DFT results

compound	symmetry	functional	computed minimum direct band gap [eV]
ordered Mg<sub>0.875</sub>Cd<sub>0.125</sub>O	Cmmm	DFT-HSE06	5.174